{"compound": "La4 Mg1 Zn3", "space_group": "Im-3m", "method": "GGA-PBE", "V/N [Å³/atom]": 27.7}